First-principles data

| Compound | Space group | Case | Theory | Remark | Result |
|---|---|---|---|---|---|
| Mo | Im-3m | Al_Mo-N_i pair, 108-site supercell, 2.37 Å apart, sharing 2 host neighbours, N beside 5 Mo | r²SCAN | - | shortest N-Mo interatomic distance 1.92 Å |
| W(110) (clean surface) | - | reaction HfCl4 → HfCl3* + Cl* at a full inhibitor layer of 1-hexyne (bound by BuCCH → C6H9* + ½ H2; 5.4 per nm²), 1.48 nm² cell | rev-vdW-DF2//r2SCAN+rVV10 | not checked against measurements; the inhibitors move aside, over an unknown barrier; the top may be a constrained point on the way into the layer | saddle-point energy relative to the isolated reactants 1.86 eV; transition-state energy difference between the inhibited and uninhibited surfaces (inhibited − uninhibited, each at its best site) 4.48 eV |
| model native oxide of Mo: a-MoO$_{3}$, 4.1 OH nm⁻² | - | reaction MoCl5 → MoCl4* + Cl* at a full inhibitor layer of 3-hexyne (bound by hexyne + H* → C6H11*; 2.7 per nm²), less one molecule per cell,, 1.46 nm² cell, gas at 10 Pa | transition-state theory on r2SCAN+rVV10 | not checked against measurements; a product has no bond to the surface, and might desorb; one patch of a glass that a learned potential made; the product can fall back, so it assumes a further step that takes 1 s; the top may be a constrained point on the way into the layer; with estimated vibrations | log₁₀ of the net reaction rate per surface site (s⁻¹) at 250 °C, side reactions ignored -0.5; log₁₀ of the net reaction rate per surface site (s⁻¹) at 400 °C, side reactions ignored -3.7; log₁₀ of the net reaction rate per surface site (s⁻¹) at 550 °C, side reactions ignored -5.8 |
| a-InGaZnO$_{4}$ (low density, 4.75 g/cc) | - | Zn atom (bonded to 4 O at 1.91 to 2.05 Å), defect-free, quenched sample 2 | r2SCAN with semicore states | such values missed their lab check; a learned potential made the glass | ⁶⁷Zn quadrupole coupling C_Q (eQV_zz/h) -19.0 MHz |
| CaTiO$_{3}$ crystallized in a perovskite lattice | - | (001) film clamped to the lattice of SrVO3, space group P21/m | HSE06 on r2SCAN+rVV10 geometries | not checked against measurements | calculated E$_{gap}$ 4.0 eV |
| N–Co pair (neutral atoms, isolated) | - | lowest electronic state found, classical scattering by the repulsive part of the potential, by centre-of-mass energy | scalar-relativistic CCSD(T) | not checked against measurements; less sure, as one determinant describes the pair poorly | transport cross section at 1000 eV 0.550 Å²; transport cross section at 3000 eV 0.231 Å² |
| reaction [CoCl2]2(g) → 2 CoCl2(s) | - | - | rev-vdW-DF2 | this method missed its lab check, putting depositions too far uphill | electronic energy of reaction -2.24 eV; Δ$_{r}$G at 200 °C, p$_{i}$ = 1 bar for every gas -1.00 eV; Δ$_{r}$G at 300 °C, p$_{i}$ = 1 bar for every gas -0.76 eV; Δ$_{r}$G at 400 °C, p$_{i}$ = 1 bar for every gas -0.52 eV |
| amorphous TiO$_{2}$ surface with an OH density of 4.1 nm⁻² | - | reaction O-H* + hexyne → O-(hexyne·H)* (hexyne = 3-hexyne), 1.46 nm² cell | optB88-vdW//r2SCAN+rVV10 | r2SCAN+rVV10 missed its lab check on barriers; one patch of a glass that a learned potential made; the saddle may be that of another motion | activation barrier relative to the adsorbed state 0.96 eV; saddle-point energy relative to the isolated reactants -0.13 eV |
| TaC | Fm-3m | Cl trapped at a vacancy of Ta | PBEsol on rescaled r2SCAN geometries | not checked against measurements; the small cell strains the interstitial, raising its energy | base-10 logarithm of the number of vacancies per host atom needed to bind half of the chlorine atoms at 100 °C -72.9; base-10 logarithm of the number of vacancies per host atom needed to bind half of the chlorine atoms at 400 °C -40.7; base-10 logarithm of the number of vacancies per host atom needed to bind half of the chlorine atoms at 800 °C -25.8 |
| Ti–Pt pair (neutral atoms, isolated) | - | lowest electronic state found | scalar-relativistic r2SCAN | - | splitting between the two lowest-energy electron configurations found (R = 1.1 Å) 0.65 eV; splitting between the two lowest-energy electron configurations found (R = 1.2 Å) 0.11 eV; splitting between the two lowest-energy electron configurations found (R = 1.3 Å) 0.01 eV; splitting between the two lowest-energy electron configurations found (R = 1.4 Å) 0.22 eV; splitting between the two lowest-energy electron configurations found (R = 1.5 Å) 0.73 eV; splitting between the two lowest-energy electron configurations found (R = 1.8 Å) 0.30 eV |
| As in place of one W atom 5.1 Å below the Si-terminated tetragonal WSi2(112) surface | - | - | rev-vdW-DF2 | - | As height above the topmost atoms of the clean surface -4.78 Å; off-center displacement of As 0.36 Å; shortest As–Si distance 2.55 Å; shortest As–W distance 2.93 Å; As Bader charge -0.25 e; Δr$_{max}$ (host atoms) 0.31 Å |
| the sublimation WOCl4(s) → WOCl4(g) | - | chain structure, space group I4, 1 formula unit per primitive cell | rev-vdW-DF2 | this method missed its lab check on differences between like compounds; this functional's sublimation energies depend on the pseudopotentials | static energy of sublimation ΔE$_{sub}$, phonons and molecular vibrations excluded 107.7 kJ/mol; enthalpy of sublimation at 298 K 103.0 kJ/mol |
| oxygen vacancy near the a-HfO$_{2}$/a-In$_{3}$GaZn$_{2}$O$_{8}$ interface | - | 1.2 Å into the amorphous In3GaZn2O8 from interface 1, total charge +1, reaction: H in the O vacancy → the vacancy + H on a nearby anion | HSE06 | one path at one site in one model; not checked against measurements | forward activation energy 0.88 eV |
| NO adsorbed on Ir(111) | - | - | optB88-vdW//rev-vdW-DF2 | the same calculation in rev-vdW-DF2 missed its lab check on binding energies | adsorption free energy in the harmonic approximation at 200 °C and 10 Pa -0.90 eV; adsorption free energy in the harmonic approximation at 300 °C and 10 Pa -0.65 eV; adsorption free energy in the harmonic approximation at 400 °C and 10 Pa -0.40 eV |
| gas-phase reaction Al(CH3CH(CH3)O)(CH3)2 + Si(NH2)(OSiH3)3 → Al(CH3)2(NH2) + Si(OSiH3)3(OCH(CH3)2) | - | second reactant: a molecular model of an amino group on oxide; surface modeled: silicon oxynitride | r2SCAN-D4//ωB97X-D3(BJ) | not checked against measurements | ΔH$_{TS}$ (298 K, singlet, step 1 of 2, vs. separated reactants) -96.2 kJ/mol |
| gas-phase dissociative ionization e⁻ + CF3CHFCF3 → i-C3F7⁺ + H + 2 e⁻ | - | parent molecule: 1,1,1,2,3,3,3-heptafluoropropane | ωB97M-V//ωB97X-D3(BJ) | - | thermochemical threshold E$_{th}$(0 K) 14.25 eV |